Computed values

AgPt2(0 0 1) surface [P21/m, monoclinic] (8.3 Å thick film) was studied in EAM (force field), where its surface energy per unit area equals 1.61 J/m^2.

Within SevenNet-0 (machine-learned potential), the (101) surface of Ca4PdAg [P4/mcc] (9.5 Å film) is found to have a surface energy per unit area of 0.35 J/m^2.

The (10-10) surface of PdTl2F6 [P-3m1] (10.2 Å film) was studied in r²SCAN, where its surface energy per unit area equals 0.19 J/m^2.

NiCo4Ru(0 1 0) surface [Amm2, orthorhombic] (5.0 Å thick film) was studied in GGA-PBEsol, where its surface energy per unit area equals 3.02 J/m^2.

Within PET-OMat-S (machine-learned potential), InCsBr3(1 1 0) surface [Fm-3m, cubic] (12.1 Å thick film) is found to have a surface energy per unit area of 0.09 J/m^2.

In3Pt2Sr(1 1 0) surface [Cmcm, orthorhombic] (13.5 Å thick film) was studied in HSE (remark: doubtful: it includes the strain energy of another functional's geometry), where its surface energy per unit area equals 0.88 J/m^2.

Within PET-OMAD-S (machine-learned potential), the (010) surface of Hg3S2Te [Cc] (6.5 Å film) is found to have a surface energy per unit area of 0.18 J/m^2.

Within GGA-PBEsol, Ag5Pt7(1 0 0) surface [P2/m, monoclinic] (17.8 Å thick film) is found to have a surface energy per unit area of 1.91 J/m^2.

TiGeO4(1 0 0) surface [C2/m, monoclinic] (9.3 Å thick film) was studied in rigid-ion Morse (force field), where its surface energy per unit area equals 1.38 J/m^2.

Within r²SCAN, Cu3Ag2(1 0 0) surface [P4/mmm, tetragonal] (9.7 Å thick film) is found to have a surface energy per unit area of 1.36 J/m^2.

Within mBEEF, VRbO3(0 1 0) surface [Pbcm, orthorhombic] (11.3 Å thick film) (remark: doubtful: it includes the strain energy of another functional's geometry) is found to have a surface energy per unit area of 0.25 J/m^2.

Within GGA-PBEsol, RaN2(0 1 0) surface [C2/c, monoclinic] (8.9 Å thick film) is found to have a surface energy per unit area of 0.62 J/m^2.

Within r²SCAN, FeBaTeO6(11-20) surface [P312, trigonal] (5.1 Å thick film) is found to have a surface energy per unit area of 0.71 J/m^2.

Within HSE, Nb3AsP2(0 1 0) surface [Fdd2, orthorhombic] (7.1 Å thick film) (remark: doubtful: it includes the strain energy of another functional's geometry) is found to have a surface energy per unit area of 2.16 J/m^2.

ordered CdS0.75Te0.25(11-20) surface [R3m, rhombohedral] (10.6 Å thick film) was studied in GGA-PBEsol, where its surface energy per unit area equals 0.31 J/m^2.

Within GGA-PBEsol, the (100) surface of CsAlSe2 [C2/c] (10.6 Å film) is found to have a surface energy per unit area of 0.20 J/m^2.

Within HSE, Al2Ga2InP5(0 1 0) surface [Cm, monoclinic] (7.8 Å thick film) is found to have a surface energy per unit area of 0.84 J/m^2.

Within GGA-PBEsol, the (10-11) surface of GaGeSb [R-3m] (14.5 Å film) is found to have a surface energy per unit area of 0.65 J/m^2.

Within r2SCAN+SOC, RhIr2(0 0 1) surface [Immm, orthorhombic] (16.2 Å thick film) (remark: doubtful: it includes the strain energy of another functional's geometry) is found to have a surface energy per unit area of 3.31 J/m^2.

Within HSE12s, GaZn2Rh(0001) surface [P63/mmc, hexagonal] (4.0 Å thick film) (remark: doubtful: it includes the strain energy of another functional's geometry) is found to have a surface energy per unit area of 1.16 J/m^2.

Within r2SCAN+SOC, ordered Hf0.5Zr0.5Ge(0 1 0) surface [Pmc21, orthorhombic] (10.7 Å thick film) (remark: doubtful: it includes the strain energy of another functional's geometry) is found to have a surface energy per unit area of 2.20 J/m^2.

Within GGA-PBEsol, the (100) surface of V4Pd [Fmmm] (7.7 Å film) is found to have a surface energy per unit area of 2.62 J/m^2.

Within HSEsol, the (100) surface of MgZnSe2 [Pmn21] (10.2 Å film) (remark: doubtful: it includes the strain energy of another functional's geometry) is found to have a surface energy per unit area of 0.47 J/m^2.

Within LDA, In3YLa2Te6(0 1 0) surface [C2/m, monoclinic] (20.0 Å thick film) (remark: doubtful: it includes the strain energy of another functional's geometry) is found to have a surface energy per unit area of 0.60 J/m^2.